Simulation summary

Calculations on Al1 Sn1 Sr1 (space group P3m1, no. 156) with DFT-r2SCAN yield a net magnetic moment μ of 0.00 μB/atom.
With r2SCAN+rVV10, we obtain for K2 N4 O3 (space group P-421m, no. 113) a calculated band gap of 2.39 eV.